DFT results

formula & symmetry & case & theory & remark & result \\
\hline
the aqueous cleavage of the Si-Si bond of SiF3-SiH2OH (a cluster model of silicon) by F⁻ & - & 3 further explicit waters, etchant at 1 mol/L, associative path & B3LYP-D4/C-PCM & this method missed its lab check & free energy rise between the two structures that determine the ωB97M-V barrier (25 °C) 94.6 kJ mol⁻¹ \\
reaction AlH(acac)* → Al(acac)* + H* on Al-terminated Ni2Al3(10-11) & - & acac: acetylacetonate & r²SCAN+rVV10//rev-vdW-DF2 & the same calculation in rev-vdW-DF2 missed its lab check; an earlier saddle may be higher & forward barrier Ea,fwd, referenced to the adsorbed reactant 0.75 eV \\
molybdenum (211) surface, bare before adsorption, with 6.2 × 10¹⁴ N atoms/cm² adsorbed & - & 0.97 nm² cell & r²SCAN+rVV10 & r2SCAN+rVV10's magnetism here may be an artefact & pre-modification mean Bader charge of surface Mo that becomes bonded to 1 added N 0.05 e; Q_Bader (mean, after modification) of surface Mo bonded to 1 added N 0.37 e; pre-modification average Mo–Mo back-bond distance (bonds that remain unbroken) at surface Mo sites that bind 1 added N 2.704 Å; mean interatomic distance along intact Mo–Mo back bonds in the modified surface, for surface Mo binding 1 added N 2.745 Å \\
beta-Si3N4 & P6_3/m, no. 176 & P-Ti pair (P_Si–Ti_Si), charge 0, spin 1/2, about C1 symmetry, nucleus: N with 3 Si at 1.74 to 1.76 Å, 3.16 Å from the atom with the most spin & HSE06 & - & p-orbital spin population in the atom's PAW sphere 0.005 electrons \\
amorphous gallium-zinc oxide (1:2 Ga:Zn) & - & Ga atom (with a share of the trapped electrons; neighbours O at 1.91 and 1.93 Å; nearest metal Zn at 2.57 Å; 2.3 Å from the defect) at an O vacancy holding one H (charge -1; as H on metal; the missing O was bonded to 1 Ga and 3 Zn; nearest metals Zn at 1.8 Å, Zn at 1.9 Å, Ga at 2.3 Å, Zn at 2.4 Å and Zn at 3.3 Å) & r²SCAN ΔSCF & not checked against measurements; a learned potential made the glass; metals trap two of the electrons, and in HSE06 such forms are almost never as stable as charge +1; includes a lasting rearrangement of the glass; without the cell's charged background, about 0.2 eV higher per unit of positive charge & core-electron binding energy shift ΔCEBE of Ga 2p from the Ga mean in the defect-free film 0.10 eV \\
2H-MoTe2 (P63/mmc) with Hf on 4.17% of the Mo sites (5.4×10²⁰ cm⁻³) & - & bulk layered crystal, periodic array of neutral dopants, at the undoped r2SCAN+rVV10 lattice, site symmetry mm2, no spin-orbit coupling & TASK on r²SCAN+rVV10 geometries & not checked against measurements; another form is close in energy, and other methods may prefer it; one dopant per cell can't show mixed charge states & number of itinerant carriers in the host bands per dopant 0.00 \\
amorphous InGaZnO4 generated with a cooling rate of 3 K/ps & - & Ga atom (bonded to 4 O; to 5 O without the defect; 2.41 Å from the defect) at interstitial H (charge +1; as a hydroxyl; nearest metals Ga at 2.4 Å, Zn at 2.5 Å, In at 2.6 Å, In at 3.1 Å and Zn at 3.1 Å) & r2SCAN & such values missed their lab check; a learned potential made the glass & ⁷¹Ga quadrupolar coupling constant C_Q 25.4 MHz; EFG tensor asymmetry 0.32 \\
exchange reaction InH2Cl(g) + AlH3(g) → InH3(g) + AlH2Cl(g) & - & - & ωB97X-D3(BJ) & - & r(In–Cl) of the reacting bond in the first reactant 2.33 Å; In-Cl Mayer BO (reacting bond, reactant 1) 0.96; q(In) (Hirshfeld, reactant 1) 0.55 e; Al–H bond length (reacting bond, second reactant) 1.59 Å; Mayer's bond order for the reacting aluminum-hydrogen bond in the second-listed reactant 0.95; Hirshfeld atomic charge q(Al) in the second reactant 0.49 e \\
cubic Al & Fm-3m, no. 225 & random substitution of aluminum by silver, 5.8 per 100 lattice sites & r²SCAN on PBEsol geometries & - & approximate Al share of the projected DOS at the Fermi level 86 %; approximate Ag share of the projected DOS at the Fermi level 14 % \\
cubic Co & Fm-3m, no. 225 & substitutional Y (Y_Co) & PBEsol & - & local magnetic moment on the solute atom -0.2 μB; defect-induced change in total magnetic moment -4.6 μB \\
aqueous conversion of [Fe(C2H3O2)3(H2O)3] (octahedral, sextet, ligand bound by 3 carboxyl O) to [Fe(C2H3O2)3(H2O)] (octahedral, sextet, ligand bound by 5 carboxyl O) & - & balanced by liquid water; ligand, in any protonation state: acetate & LC-ωPBE-D3(BJ)/SMD//B3LYP-D4 with no outer waters & not checked against measurements & standard Gibbs energy difference (products − reactants) at 25 °C -6.6 kJ mol⁻¹ \\
amorphous 1:2:1 indium-gallium-zinc oxide & - & O atom (bonded to 1 In and 2 Ga; 2.94 Å from the defect) at interstitial H (charge +1; as a hydroxyl; nearest metals Ga at 2.3 Å, Ga at 2.6 Å, In at 2.7 Å, Ga at 2.8 Å and In at 3.0 Å) & r2SCAN & not checked against measurements; a learned potential made the glass; without the cell's charged background, about 0.2 eV higher per unit of positive charge; with the core hole its sign may differ & initial-state contribution to the O 1s binding energy shift from the average over O atoms in the defect-free film 0.19 eV; O 1s binding energy shift in the initial-state approximation, relative to the same atom without the defect 0.27 eV \\
subsurface oxygen occupying an interstitial position in Ti(0001) & - & 1.9 O atoms/nm², most stable site up to 2.15 Å deep & rev-vdW-DF2 & this method missed its lab check on pure metals; magnetic, but relaxed without spin & E_abs (O reference: H2O(g) − H2(g), exothermic if < 0) -2.95 eV; ΔE vs. O(ads) 0.71 eV \\
Rh(111) with 4.0 Br per nm² on its terrace & - & etch step *RhBr2 + *Br → RhBr3(g) (the Rh is an adatom, and takes Br from the terrace), 0.99 nm² cell & r²SCAN+rVV10 & r2SCAN+rVV10's magnetism here may be an artefact; the saddle may be that of another motion & interatomic Rh-Br distance in the activated complex (bond made by the reaction) 4.07 Å; ν_imag of the transition state (lower bound) 20 1/cm \\
4H-SiC (P63mc) doped with titanium to 3.0×10²¹ cm⁻³ (6.25% of the silicon sites) & - & periodic array of neutral dopants, site beside 4 C (quasi-cubic), at the undoped r2SCAN lattice, site symmetry 3m, no spin-orbit coupling & HSE06 on r²SCAN geometries & not checked against measurements; another form is close in energy, and other methods may prefer it & number of itinerant carriers in the host bands per dopant 0.00 \\
O dangling bond (backed by two Hf) near the interface of amorphous HfO2 on monolayer WS2 & - & 1.5 Å into the amorphous HfO2 from interface 2 & HISS & one site in one model; the same calculation in HSE06 missed its lab check & Et − EV (+1/-1, ML WS2) 0.18 eV \\
loss of one O atom from adsorbed HCHO to the surface, forming CH2* and O*, on Al-terminated NiAl(100) & - & - & r²SCAN+rVV10//rev-vdW-DF2 & the same calculation in rev-vdW-DF2 missed its lab check & forward barrier Ea,fwd, referenced to the adsorbed reactant 0.80 eV; transition-state level on the energy profile, with the gas-phase reactant as zero -2.16 eV \\
gas-phase ion-pair formation e⁻ + V(OH)(OEt)3 → V(OH)(OEt)2⁺ + OEt⁻ + e⁻ & - & - & ωB97M-V//ωB97X-D3(BJ) & not checked against measurements & reaction threshold energy from thermochemistry at 0 K 8.66 eV \\
rutile GeO2 (P42/mnm) containing 2.2×10²¹ cm⁻³ substitutional Nb on Ge sites (6.25% site fraction) & - & periodic array of neutral dopants, at the undoped r2SCAN lattice, site symmetry mmm & r2SCAN & not checked against measurements & avg. NN bond length at the Nb atom 1.995 Å; minimum nearest-neighbour distance of Nb 1.990 Å; longest Nb nearest-neighbor bond length 1.997 Å; displacement Δr of Nb relative to the host lattice site 0.00 Å; total moment μ_tot per dopant 1 μB; mean bond distance between the atom to be replaced and its first neighbours in the perfect host crystal 1.888 Å \\
CuCl(110) & - & ligand transfer Cl* + Zn(C2H5)2 → C2H5* + ZnCl(C2H5), which hands C2H5 to a top Cu atom (originally bonded to 3 Cl), 1.60 nm² cell & RPBE//r²SCAN+rVV10 & r2SCAN+rVV10 missed its lab check on barriers; the saddle may be that of another motion; the whole slab distorted, so it may not be the real surface & activation barrier relative to the adsorbed state 0.58 eV; energy of the transition state relative to the isolated reactants 1.10 eV; reverse reaction barrier with the products still adsorbed -0.01 eV \\
hexagonal La2O3 & - & Hf-N pair (Hf_La–N_O), charge 0, at a 4-fold site of O, C3v symmetry, local vibrational mode: the 3rd highest of 3, mostly of atoms other than the defect's N, 2-fold degenerate & RPBE at r²SCAN's lattice & its lab check passed, but had no case like this; may lie within the host's longitudinal optical band & harmonic vibrational wavenumber 553 1/cm \\
cubic GaAs & - & Mg-vacancy pair (Mg_Ga–V_As), charge -2, atom: Ga with 3 As at 2.51 to 2.63 Å and 1 Mg at 2.89 Å, 2.0 Å from the defect & HSE06 ΔSCF on r²SCAN geometries & such values missed their lab check, which had only other elements; one k-point can split like atoms by about 0.3 eV & Ga 2p core-level shift relative to the perfect crystal -1.15 eV \\
zinc-blende SiGe & F-43m & Nb on Si's site, an ordered alloy, charge -1, spin 1, about Td symmetry, nucleus: Si with 4 Ge at 2.40 Å, 6.79 Å from the atom with the most spin, mean of 12 alike, the higher in isotropic coupling's size of 2 such & PBEsol on HSE06 geometries & the isotropic part lacks core polarization & ²⁹Si a_iso 0.55 MHz; ²⁹Si anisotropic hyperfine parameter b (with A∥ = a + 2b) 0.06 MHz \\
alpha-Al2O3 & R-3c & Hf on Al's site next to a vacancy of O, charge 0, spin 1/2, about C1 symmetry, nucleus: O with 4 Al at 1.84 to 1.98 Å, 3.15 Å from the atom with the most spin & r²SCAN on HSE06 geometries & in a test radical the isotropic part was over 25% off the all-electron value & isotropic part of the ¹⁷O hyperfine tensor -26.0 MHz; A_dip(¹⁷O) (A∥ = A_iso + 2A_dip) -3.62 MHz \\